{"compound": "triclinic CaFe2(SeO3)4", "space_group": "P1", "method": "r2SCAN+U", "C24 [GPa]": -10.4, "C25 [GPa]": -2.5, "C26 [GPa]": -5.8, "C34 [GPa]": -10.1, "C35 [GPa]": 5.4, "C36 [GPa]": -5.3}